{"compound": "Lu2RuO6", "space_group": "C2/c", "method": "HSE", "largest atomic moment [μB]": 0.87, "magnetisation [T]": 0.00, "lead of parallel spins over the best other order [meV per magnetic atom]": -10}
{"compound": "CaCr6Sn", "space_group": "R-3", "method": "r²SCAN", "largest atomic moment [μB]": 3.21, "magnetisation [T]": 0.00, "size of the spin polarisation at Fermi level [%]": 0.00, "lead of parallel spins over the best other order [meV per magnetic atom]": -733}
{"compound": "FeAlO3", "space_group": "C2/m", "expt.": "FeAlO3 (orthorhombic, Pna21): saturation moment per atom = 0.08 μB (powder, approximate, spontaneous magnetization per Fe)", "method": "r2SCAN+U", "largest atomic moment [μB]": 3.85, "magnetisation [T]": 0.00, "lead of parallel spins over the best other order [meV per magnetic atom]": -212.3}
{"compound": "Cu3NiO5", "space_group": "P-1", "method": "HSE", "largest atomic moment [μB]": 0.93, "magnetisation [T]": 0.00, "lead of parallel spins over the best other order [meV per magnetic atom]": -28}
{"compound": "Ni3Mo5N8", "space_group": "P63/mmc", "method": "r²SCAN", "largest atomic moment [μB]": 1.22, "magnetisation [T]": 0.00, "size of the spin polarisation at Fermi level [%]": 0.00, "lead of parallel spins over the best other order [meV per magnetic atom]": -7}
{"compound": "Fe4Ni2Pt", "space_group": "P4/mmm", "method": "r²SCAN", "largest atomic moment [μB]": 3.06, "magnetisation [T]": 0.00, "size of the spin polarisation at Fermi level [%]": 0.00, "lead of parallel spins over the best other order [meV per magnetic atom]": -15}
{"compound": "CrGe4", "space_group": "Pmma", "method": "r²SCAN", "largest atomic moment [μB]": 2.87, "magnetisation [T]": 0.00, "size of the spin polarisation at Fermi level [%]": 0.00}
{"compound": "MnSc2HfSe6", "space_group": "R3", "method": "r2SCAN+rVV10", "largest atomic moment [μB]": 4.35, "magnetisation [T]": 0.00, "lead of parallel spins over the best other order [meV per magnetic atom]": -3}
{"compound": "Ti2OSe2", "space_group": "P4/mmm", "method": "r2SCAN+rVV10", "largest atomic moment [μB]": 0.44, "magnetisation [T]": 0.00, "lead of parallel spins over the best other order [meV per magnetic atom]": -58}
{"compound": "MgNi2O4", "space_group": "I41/amd", "method": "r2SCAN+U", "largest atomic moment [μB]": 0.98, "magnetisation [T]": 0.33, "lead of parallel spins over the best other order [meV per magnetic atom]": 4}
{"compound": "YFeO3", "space_group": "P63cm", "expt.": "YFeO3 (orthoferrite, Pnma): saturation magnetisation = 0.0105 T (single crystal)", "method": "HSE", "largest atomic moment [μB]": 3.90, "magnetisation [T]": 0.00, "lead of parallel spins over the best other order [meV per magnetic atom]": -123}
{"compound": "Gd2Ge2O7", "space_group": "P1", "method": "r²SCAN", "remark": "the magnetic order is undecided", "largest atomic moment [μB]": 6.88, "magnetisation [T]": 0.00, "lead of parallel spins over the best other order [meV per magnetic atom]": -1}
{"compound": "NaBa3Co4N4", "space_group": "Pma2", "method": "r²SCAN", "largest atomic moment [μB]": 1.66, "magnetisation [T]": 0.00}
{"compound": "Co6IrPd", "space_group": "Fm-3m", "method": "r²SCAN", "largest atomic moment [μB]": 2.12, "magnetisation [T]": 1.59, "size of the spin polarisation at Fermi level [%]": 57, "lead of parallel spins over the best other order [meV per magnetic atom]": 148}
{"compound": "Cu3O2(BO3)", "space_group": "P21/c", "method": "r2SCAN+U", "largest atomic moment [μB]": 0.67, "magnetisation [T]": 0.00, "lead of parallel spins over the best other order [meV per magnetic atom]": -9}
{"compound": "CaTiF4", "space_group": "R-3m", "method": "r2SCAN+U", "remark": "the magnetic order is undecided", "largest atomic moment [μB]": 1.48, "magnetisation [T]": 0.31, "lead of parallel spins over the best other order [meV per magnetic atom]": 0.0}
{"compound": "MnTiO4", "space_group": "Cmmm", "method": "r2SCAN+U", "largest atomic moment [μB]": 2.61, "magnetisation [T]": 0.00, "lead of parallel spins over the best other order [meV per magnetic atom]": -5.9}
{"compound": "Fe2PdS4", "space_group": "P21/c", "method": "HSE06+D3", "largest atomic moment [μB]": 3.26, "magnetisation [T]": 0.00, "lead of parallel spins over the best other order [meV per magnetic atom]": -213}
{"compound": "CuO", "space_group": "R-3c", "expt.": "CuO (C2/c): ordered moment = 0.65 μB (for Cu)", "method": "r2SCAN+U+rVV10", "largest atomic moment [μB]": 0.62, "magnetisation [T]": 0.00, "lead of parallel spins over the best other order [meV per magnetic atom]": -59.8}
{"compound": "Sc5MgSi", "space_group": "P2/m", "method": "r²SCAN", "largest atomic moment [μB]": 0.52, "magnetisation [T]": 0.00, "size of the spin polarisation at Fermi level [%]": 0.00, "lead of parallel spins over the best other order [meV per magnetic atom]": -20}
{"compound": "Zn3Fe4S9", "space_group": "P1", "method": "r²SCAN", "largest atomic moment [μB]": 3.43, "magnetisation [T]": 0.00, "lead of parallel spins over the best other order [meV per magnetic atom]": -552}
{"compound": "Ni3Fe2CrO7F", "space_group": "Imma", "method": "r2SCAN+U", "largest atomic moment [μB]": 3.74, "magnetisation [T]": 0.00, "lead of parallel spins over the best other order [meV per magnetic atom]": -127}
{"compound": "Cr5B2", "space_group": "I4/mcm", "method": "r²SCAN", "largest atomic moment [μB]": 1.92, "magnetisation [T]": 0.00, "size of the spin polarisation at Fermi level [%]": 0.00, "lead of parallel spins over the best other order [meV per magnetic atom]": -82}
{"compound": "NiCoRuO4", "space_group": "Imma", "method": "r2SCAN+U", "largest atomic moment [μB]": 2.47, "magnetisation [T]": 0.46, "lead of parallel spins over the best other order [meV per magnetic atom]": -68}